Relaxed structures from a DFT study of S on C's site in SiC (P63mc); 4H polytype

They can include metastable forms, forms that only their symmetry keeps from distorting, and reference structures, such as a clean host or a free molecule. Many lattices were held, and may come from another functional. Learned potentials proposed many of the starting structures, and made any amorphous part.

A supercell with the defect (47 C, 1 S and 48 Si atoms, charge +2), relaxed in r2SCAN:
96
Lattice="9.2337 5.3311 0 -9.2337 5.3311 0 0 5.3311 10.0772" pbc="T T T"
Si -0.002 0.004 0.002
Si -1.538 2.667 0.001
Si -3.075 5.335 0.001
Si -1.539 7.998 0.001
C -1.539 2.668 1.891
C 1.521 2.674 1.86
C -6.155 5.308 1.858
C -3.079 5.332 1.897
C -0.003 5.331 1.888
C 3.078 5.328 1.895
C 6.159 5.331 1.888
C -4.597 8.005 1.86
C -1.538 7.999 1.891
C 1.541 7.993 1.888
C 4.616 7.993 1.888
C 0.002 10.664 1.898
Si -6.154 7.106 2.222
Si -0.011 1.776 2.509
Si -4.609 4.431 2.506
Si -1.538 4.442 2.518
Si 1.534 4.452 2.506
Si 4.624 4.452 2.507
Si -3.064 7.106 2.509
Si 0.001 7.107 2.512
Si 3.079 7.106 2.518
Si 6.157 7.107 2.512
Si -1.537 9.774 2.519
Si 1.534 9.762 2.507
C -1.544 4.445 4.414
C 1.522 4.468 4.412
S -6.156 7.108 4.411
C -3.045 7.108 4.412
C 0.001 7.107 4.408
C 3.079 7.099 4.414
C 6.158 7.107 4.408
C 1.526 9.745 4.412
C 4.633 9.745 4.412
C -4.598 9.799 4.412
C -1.531 9.776 4.414
C -0.03 12.439 4.412
Si 3.079 5.336 5.05
Si -0.027 5.356 5.044
Si -1.504 8.007 5.045
Si 1.531 7.962 5.044
Si 4.626 7.961 5.044
Si 7.661 8.008 5.045
Si -3.05 10.687 5.044
Si -3.071 5.329 5.052
Si -7.933 8.133 5.139
Si -4.377 8.133 5.139
Si 3.079 10.389 5.138
Si -0.005 10.66 5.052
C -0.007 5.334 6.928
C -1.537 8 6.929
C 1.537 7.993 6.928
C 4.618 7.993 6.928
C -6.156 10.662 6.927
C -3.072 10.665 6.928
C -0.002 10.664 6.928
C 6.157 10.664 6.928
C -1.542 13.331 6.928
C -4.601 8.004 6.956
C 3.077 10.647 6.956
C 1.522 13.335 6.956
Si -1.54 6.227 7.565
Si 1.532 6.218 7.556
Si -6.157 8.898 7.562
Si -3.053 8.903 7.591
Si -0.002 8.888 7.558
Si 3.077 8.858 7.582
Si 6.156 8.888 7.557
Si -4.612 11.549 7.556
Si 1.523 11.543 7.571
Si 4.631 11.543 7.57
Si -1.54 11.558 7.565
Si -0.028 14.234 7.591
C 1.536 6.219 9.447
C -6.156 8.874 9.443
C -0.009 8.893 9.445
C 6.165 8.893 9.445
C -4.615 11.55 9.447
C -1.539 6.225 9.457
C -3.076 8.89 9.468
C 3.078 8.883 9.459
C -1.54 11.556 9.456
C 1.539 11.551 9.455
C 4.617 11.551 9.455
C -0.003 14.222 9.468
Si 1.52 8.004 10.037
Si 4.637 8.004 10.037
Si -6.155 10.645 10.033
Si -4.615 7.994 10.075
Si -0.004 10.665 10.074
Si 3.078 10.663 10.076
Si 6.161 10.666 10.074
Si 1.538 13.325 10.075

A supercell with the defect (47 C, 1 S and 48 Si atoms, charge +2), relaxed in HSE06:
96
Lattice="9.2337 5.3311 0 -9.2337 5.3311 0 0 5.3311 10.0772" pbc="T T T"
Si -0.002 0.005 0.002
Si -1.538 2.668 0.001
Si -3.075 5.336 0.001
Si -1.539 7.999 0.001
C -1.539 2.668 1.891
C 1.52 2.675 1.861
C -6.155 5.308 1.858
C -3.079 5.332 1.898
C -0.003 5.331 1.888
C 3.078 5.328 1.895
C 6.159 5.331 1.888
C -4.597 8.006 1.861
C -1.538 7.999 1.891
C 1.541 7.993 1.888
C 4.616 7.993 1.888
C 0.002 10.664 1.898
Si -6.155 7.107 2.221
Si -0.012 1.776 2.509
Si -4.609 4.431 2.506
Si -1.538 4.442 2.518
Si 1.534 4.452 2.506
Si 4.624 4.452 2.506
Si -3.064 7.106 2.509
Si 0.001 7.107 2.512
Si 3.079 7.106 2.518
Si 6.157 7.107 2.512
Si -1.537 9.773 2.518
Si 1.533 9.762 2.507
C -1.544 4.445 4.414
C 1.523 4.468 4.412
S -6.156 7.107 4.412
C -3.044 7.107 4.412
C 0.001 7.107 4.408
C 3.079 7.099 4.414
C 6.158 7.107 4.407
C 1.525 9.745 4.412
C 4.634 9.745 4.412
C -4.598 9.799 4.411
C -1.531 9.776 4.414
C -0.031 12.439 4.412
Si 3.079 5.336 5.05
Si -0.027 5.356 5.044
Si -1.504 8.007 5.044
Si 1.531 7.961 5.043
Si 4.627 7.961 5.043
Si 7.661 8.007 5.044
Si -3.05 10.687 5.044
Si -3.071 5.328 5.051
Si -7.935 8.134 5.14
Si -4.376 8.133 5.139
Si 3.079 10.388 5.139
Si -0.005 10.659 5.051
C -0.006 5.334 6.928
C -1.537 8 6.928
C 1.537 7.993 6.928
C 4.618 7.993 6.928
C -6.156 10.662 6.928
C -3.072 10.665 6.928
C -0.002 10.664 6.928
C 6.157 10.664 6.928
C -1.542 13.331 6.928
C -4.601 8.004 6.957
C 3.078 10.647 6.957
C 1.522 13.335 6.957
Si -1.54 6.227 7.565
Si 1.532 6.218 7.557
Si -6.157 8.898 7.562
Si -3.053 8.903 7.591
Si -0.002 8.888 7.557
Si 3.077 8.858 7.583
Si 6.156 8.888 7.557
Si -4.612 11.549 7.556
Si 1.523 11.543 7.571
Si 4.631 11.543 7.57
Si -1.54 11.558 7.565
Si -0.027 14.234 7.591
C 1.536 6.219 9.448
C -6.156 8.874 9.443
C -0.01 8.894 9.445
C 6.165 8.894 9.444
C -4.615 11.55 9.448
C -1.538 6.225 9.456
C -3.076 8.891 9.468
C 3.078 8.883 9.46
C -1.54 11.556 9.456
C 1.538 11.551 9.455
C 4.617 11.551 9.455
C -0.003 14.222 9.469
Si 1.52 8.004 10.037
Si 4.637 8.004 10.037
Si -6.155 10.645 10.033
Si -4.615 7.994 10.075
Si -0.004 10.666 10.074
Si 3.078 10.664 10.076
Si 6.161 10.666 10.074
Si 1.538 13.325 10.075

A supercell with the defect (47 C, 1 S and 48 Si atoms, charge +2), relaxed in PBEsol:
96
Lattice="9.2337 5.3311 0 -9.2337 5.3311 0 0 5.3311 10.0772" pbc="T T T"
Si -0.002 0.005 0.002
Si -1.538 2.667 0.001
Si -3.074 5.336 0.002
Si 3.078 5.332 0
Si -1.539 7.998 0.001
C -1.539 2.668 1.89
C 1.518 2.676 1.861
C -6.155 5.305 1.859
C -3.079 5.332 1.897
C -0.003 5.331 1.888
C 3.078 5.328 1.895
C 6.16 5.331 1.888
C -4.594 8.007 1.861
C -1.537 7.999 1.89
C 1.541 7.992 1.888
C 4.616 7.992 1.888
C 0.002 10.664 1.898
Si -6.154 7.106 2.218
Si -0.012 1.776 2.509
Si -4.608 4.431 2.507
Si -1.538 4.442 2.518
Si 1.534 4.452 2.507
Si 4.624 4.452 2.507
Si -3.063 7.106 2.509
Si 0.001 7.107 2.511
Si 3.079 7.106 2.518
Si 6.158 7.107 2.511
Si -1.537 9.773 2.518
Si 1.533 9.762 2.507
C -1.543 4.445 4.413
C 1.524 4.47 4.41
S -6.156 7.108 4.411
C -3.043 7.105 4.41
C 0.001 7.107 4.406
C 3.08 7.1 4.413
C 6.158 7.107 4.406
C 1.523 9.745 4.41
C 4.637 9.745 4.41
C -4.6 9.801 4.41
C -1.532 9.776 4.413
C -0.032 12.437 4.41
Si 3.079 5.337 5.05
Si -0.026 5.356 5.044
Si -1.504 8.007 5.044
Si 1.532 7.962 5.044
Si 4.626 7.962 5.044
Si 7.661 8.007 5.044
Si -3.05 10.686 5.044
Si -3.071 5.328 5.051
Si -7.937 8.135 5.141
Si -4.374 8.134 5.14
Si 3.079 10.386 5.14
Si -0.005 10.66 5.051
C -0.006 5.334 6.928
C -1.538 8 6.928
C 1.537 7.994 6.928
C 4.617 7.994 6.928
C -6.157 10.662 6.928
C -3.073 10.665 6.928
C -0.002 10.664 6.928
C 6.157 10.664 6.928
C -1.541 13.331 6.928
C -4.602 8.004 6.959
C 3.077 10.649 6.96
C 1.523 13.335 6.96
Si -1.54 6.227 7.565
Si 1.532 6.218 7.557
Si -6.157 8.898 7.562
Si -3.053 8.903 7.591
Si -0.002 8.888 7.557
Si 3.077 8.859 7.583
Si 6.156 8.888 7.557
Si -4.613 11.549 7.556
Si 1.523 11.543 7.571
Si 4.631 11.543 7.571
Si -1.54 11.558 7.565
Si -0.028 14.234 7.591
C 1.536 6.219 9.448
C -6.156 8.873 9.444
C -0.01 8.894 9.444
C 6.166 8.894 9.444
C -4.615 11.55 9.448
C -1.538 6.225 9.456
C -3.076 8.891 9.469
C 3.078 8.883 9.461
C -1.54 11.556 9.456
C 1.538 11.55 9.456
C 4.617 11.55 9.456
C -0.003 14.222 9.47
Si 1.52 8.004 10.038
Si 4.637 8.004 10.037
Si -6.155 10.645 10.033
Si -4.615 7.994 10.075
Si -0.004 10.666 10.074
Si 6.161 10.666 10.074
Si 1.538 13.325 10.075

A supercell with the defect (47 C, 1 S and 48 Si atoms, charge +2), relaxed in RPBE:
96
Lattice="9.2337 5.3311 0 -9.2337 5.3311 0 0 5.3311 10.0772" pbc="T T T"
Si -0.002 0.005 0.002
Si -1.538 2.667 0.001
Si -3.074 5.335 0.001
Si 3.078 5.332 -0.001
Si -1.539 7.998 0.001
C -1.54 2.668 1.89
C 1.518 2.676 1.862
C -6.155 5.304 1.859
C -3.079 5.332 1.897
C -0.003 5.331 1.888
C 3.078 5.328 1.895
C 6.16 5.331 1.888
C -4.594 8.007 1.862
C -1.537 7.999 1.89
C 1.541 7.992 1.888
C 4.616 7.992 1.888
C 0.002 10.664 1.898
Si -6.154 7.106 2.218
Si -0.012 1.775 2.509
Si -4.608 4.431 2.506
Si -1.538 4.442 2.518
Si 1.534 4.453 2.507
Si 4.624 4.453 2.507
Si -3.063 7.106 2.509
Si 0.001 7.107 2.512
Si 3.079 7.106 2.518
Si 6.157 7.107 2.512
Si -1.538 9.773 2.518
Si 1.533 9.762 2.507
C -1.543 4.445 4.413
C 1.524 4.47 4.41
S -6.156 7.108 4.411
C -3.043 7.105 4.41
C 0.001 7.107 4.406
C 3.08 7.1 4.413
C 6.158 7.107 4.406
C 1.523 9.745 4.41
C 4.637 9.745 4.409
C -4.6 9.801 4.409
C -1.532 9.776 4.413
C -0.032 12.437 4.41
Si 3.079 5.337 5.05
Si -0.026 5.356 5.044
Si -1.504 8.007 5.044
Si 1.532 7.963 5.044
Si 4.626 7.962 5.044
Si 7.662 8.007 5.044
Si -3.051 10.686 5.044
Si -3.07 5.328 5.051
Si -7.937 8.135 5.141
Si -4.374 8.134 5.14
Si 3.079 10.386 5.14
Si -0.005 10.659 5.051
C -0.006 5.334 6.928
C -1.538 8 6.928
C 1.537 7.994 6.928
C 4.618 7.994 6.928
C -6.156 10.662 6.928
C -3.073 10.665 6.928
C -0.002 10.664 6.928
C 6.157 10.664 6.928
C -1.541 13.331 6.928
C -4.603 8.003 6.959
C 3.077 10.649 6.96
C 1.524 13.335 6.96
Si -1.54 6.227 7.565
Si 1.532 6.218 7.557
Si -6.157 8.898 7.562
Si -3.053 8.903 7.591
Si -0.002 8.888 7.557
Si 3.077 8.859 7.583
Si 6.156 8.888 7.557
Si -4.613 11.549 7.557
Si 1.523 11.543 7.571
Si 4.631 11.543 7.571
Si -1.54 11.558 7.565
Si -0.027 14.234 7.591
C 1.536 6.219 9.448
C -6.156 8.873 9.444
C -0.01 8.894 9.444
C 6.166 8.894 9.444
C -4.615 11.55 9.448
C -1.538 6.225 9.456
C -3.076 8.891 9.469
C 3.078 8.883 9.461
C -1.54 11.556 9.456
C 1.539 11.55 9.456
C 4.617 11.55 9.456
C -0.003 14.222 9.469
Si 1.52 8.004 10.038
Si 4.637 8.004 10.037
Si -6.155 10.645 10.033
Si -4.615 7.994 10.075
Si -0.004 10.666 10.074
Si 6.161 10.666 10.074
Si 1.538 13.325 10.075
